Calculated properties

## Ti2SnH3 (space group I4/mmm, No. 139)
r²SCAN results
E_hull (compound itself excluded from the hull): 24 meV per atom
Fermi-level density of states: 0.40 per eV per atom